DFT results

Q: What does DFT-LDA give for AgF$_6$KNaRb (F-43m, no. 216) (fixed RbKNaCuF$_6$ cell)?
A: The near-Fermi-level density of states (DOS, window half-width ≈ 0.2 eV) is 0.855 states/eV per atom.

Q: What does r²SCAN-L give for Ag$_3$Sn (Fm-3m, no. 225) (fixed Pd$_3$Sn cell)?
A: The near-Fermi-level density of states (DOS, window half-width ≈ 0.2 eV) is 0.206 states/eV per atom and the average electron speed at the Fermi level is 12.83 10⁵ m/s.

Q: What does WC give for Au$_2$CNRh$_2$Sr$_4$ (I4/mmm, no. 139)?
A: The near-Fermi-level density of states (DOS, window half-width ≈ 0.2 eV) is 0.305 states/eV per atom.

Q: What does vdW-DF-cx give for Fe$_3$MnNiPd$_3$ (Pmm2, no. 25) (remark: doubtful: the average over energy may be far from the value at the Fermi level itself, and can even change the other way)?
A: The near-Fermi-level density of states (DOS, window half-width ≈ 0.2 eV) is 0.727 states/eV per atom.

Q: What does r2SCAN meta-GGA give for Ga$_2$Hf$_6$Ni (P-62m, no. 189) (uniaxial strain ε = -1.5% along [0001])?
A: The near-Fermi-level density of states (DOS, window half-width ≈ 0.2 eV) is 0.905 states/eV per atom and the uniaxial tensile stress (negative in compression) is -2.707 GPa.

Task: estimate the r2SCAN meta-GGA result for Co$_4$Sc$_5$Si (P4/mmm, no. 123).
Answer: near-Fermi-level density of states (DOS, window half-width ≈ 0.2 eV) 0.313 states/eV per atom, Hill shear modulus 61.38 GPa, Young's modulus (Voigt–Reuss–Hill average) 152.4 GPa, elastic constant C$_{11}$ 176.4 GPa, elastic constant C$_{12}$ 55.34 GPa and elastic constant C$_{13}$ 62.41 GPa

Task: estimate the HSE06 hybrid DFT result for Zr2ZnO (Cmcm).
Answer: near-Fermi-level density of states (DOS, window half-width ≈ 0.2 eV) 0.363 states/eV per atom

Task: estimate the MS-B86bl result for Al$_5$Rh$_4$Ti (P4/mmm, no. 123) (under biaxial strain of -2.25% in the (001) plane, other dimensions fixed).
Answer: near-Fermi-level density of states (DOS, window half-width ≈ 0.2 eV) 0.309 states/eV per atom, strain-induced change in total energy 20.25 meV atom⁻¹ and average in-plane normal stress (+ tensile, − compressive) -10.44 GPa

Q: What does r2SCAN meta-GGA give for Co$_4$Ga$_3$Mn (Pmmm, no. 47) ((100) plane strained biaxially by +0.8%) (remark: doubtful)?
A: The near-Fermi-level density of states (DOS, window half-width ≈ 0.2 eV) is 0.379 states/eV per atom, the near-E$_F$ spin polarization is 45.38 % and the maximum spin magnetic moment on a single atom is 3.326 μ_B.

Task: estimate the r2SCAN meta-GGA result for Cd$_3$V (Pm-3m, no. 221) ([110] axis strained by -1.5%, remaining dimensions unchanged) (remark: not the ground state).
Answer: near-Fermi-level density of states (DOS, window half-width ≈ 0.2 eV) 0.636 states/eV per atom, average electron speed at the Fermi level 4.879 10⁵ m/s, near-E$_F$ spin polarization 22.78 %, maximum spin magnetic moment on a single atom 2.686 μ_B, strain-induced change in total energy 1.534 meV atom⁻¹ and uniaxial tensile stress (negative in compression) -1.842 GPa

Task: estimate the DFT-LDA result for Ba2PtO2F2 (I4/mmm) (-3.6% biaxial strain in the (110) plane).
Answer: near-Fermi-level density of states (DOS, window half-width ≈ 0.2 eV) 0.455 states/eV per atom

Q: What does DFT (PBEsol) give for Ni$_2$PtSi (Pmma, no. 51) (remark: doubtful: the cell's symmetry or starting geometry may have kept it from a lower structure)?
A: The near-Fermi-level density of states (DOS, window half-width ≈ 0.2 eV) is 0.621 states/eV per atom.

Task: estimate the HSE06 hybrid DFT result for Al$_4$NiPtRu$_2$ (P4mm, no. 99) (fixed Ru$_2$CoNiAl$_4$ cell).
Answer: near-Fermi-level density of states (DOS, window half-width ≈ 0.2 eV) 0.234 states/eV per atom

Task: estimate the DFT (PBEsol) result for AgCu (P4/mmm, no. 123) (uniaxial strain ε = -1% along [100]).
Answer: near-Fermi-level density of states (DOS, window half-width ≈ 0.2 eV) 0.286 states/eV per atom and strain-induced change in total energy 0.471 meV atom⁻¹

Q: What does MS-B86bl give for CrMn$_2$Pt (Fm-3m, no. 225) (remark: doubtful)?
A: The near-Fermi-level density of states (DOS, window half-width ≈ 0.2 eV) is 0.691 states/eV per atom, the average electron speed at the Fermi level is 4.336 10⁵ m/s, the near-E$_F$ spin polarization is -16.63 % and the maximum spin magnetic moment on a single atom is 3.896 μ_B.

Task: estimate the BEEF-vdW result for hexagonal dicobalt germanide.
Answer: near-Fermi-level density of states (DOS, window half-width ≈ 0.2 eV) 1.110 states/eV per atom

Q: What does BEEF-vdW give for Cu$_2$InSn$_4$ (R-3m, no. 166)?
A: The near-Fermi-level density of states (DOS, window half-width ≈ 0.2 eV) is 0.394 states/eV per atom.

Q: What does mBEEF give for HfTi5Ge4 (P4/m)?
A: The near-Fermi-level density of states (DOS, window half-width ≈ 0.2 eV) is 0.803 states/eV per atom.

Q: What does N12 give for HgMnSSe (Cm, no. 8)?
A: The near-Fermi-level density of states (DOS, window half-width ≈ 0.2 eV) is 0.044 states/eV per atom, the near-E$_F$ spin polarization is 52.90 % and the maximum spin magnetic moment on a single atom is 4.273 μ_B.

Task: estimate the r²SCAN-L result for Cd$_4$PbS$_3$Se$_2$ (I4mm, no. 107).
Answer: near-Fermi-level density of states (DOS, window half-width ≈ 0.2 eV) 0.071 states/eV per atom

Task: estimate the BLYP result for La$_2$NaSe$_3$ (P-3m1, no. 164).
Answer: near-Fermi-level density of states (DOS, window half-width ≈ 0.2 eV) 0.401 states/eV per atom

Q: What does DFT (PBEsol) give for In$_4$SbSe$_3$ (I4/mmm, no. 139) ((001) plane strained biaxially by -1%)?
A: The near-Fermi-level density of states (DOS, window half-width ≈ 0.2 eV) is 0.364 states/eV per atom, the strain-induced change in total energy is 1.845 meV atom⁻¹ and the average in-plane normal stress (+ tensile, − compressive) is -1.206 GPa.

Q: What does r2SCAN meta-GGA give for AlC$_2$V$_5$ (Immm, no. 71)?
A: The near-Fermi-level density of states (DOS, window half-width ≈ 0.2 eV) is 0.484 states/eV per atom.

Q: What does DFT-LDA give for MoCr5AlGa (Pmm2)?
A: The near-Fermi-level density of states (DOS, window half-width ≈ 0.2 eV) is 0.677 states/eV per atom.